Computed values

HISS predicts that an N dangling bond (backed by two Si) near the interface of Si3N4 on the polar faces of Al0.25Ga0.75N (1.8 Å into the amorphous Si3N4 from interface 2, the N face, (000-1), of Al0.25Ga0.75N against Si3N4) (remark: one site in one model; shallow levels aren't counted) has a lowest-energy charge state with the Fermi level at the Al0.25Ga0.75N valence band edge of 0.00 e and an equilibrium charge state with E_F at the conduction band edge of Al0.25Ga0.75N of -1 e.

HISS gives an O vacancy near the SiO2/Al0.25Ga0.75N interface, polar faces of Al0.25Ga0.75N (5.6 Å inside a-SiO2, from interface 1, the metal face (0001) of Al0.25Ga0.75N against SiO2, at a 2-fold Si-coordinated site) (remark: one site in one model; shallow levels aren't counted) a lowest-energy charge state with the Fermi level at the Al0.25Ga0.75N valence band edge of 2 e and an equilibrium charge state with E_F at the conduction band edge of Al0.25Ga0.75N of 0.00 e.

TASK predicts that missing Al atom near the interface of an Al2O3 film on Al0.25Ga0.75N(0001) (in Al0.25Ga0.75N, 6.0 Å from interface 1 (Al0.25Ga0.75N (0001), Ga face, against Al2O3), 4 N neighbours) (remark: one site in one model; shallow levels aren't counted; the defect moves or rebonds away from this site) has a lowest-energy charge state with the Fermi level at the Al0.25Ga0.75N valence band edge of 3 e and an equilibrium charge state with E_F at the conduction band edge of Al0.25Ga0.75N of -3 e.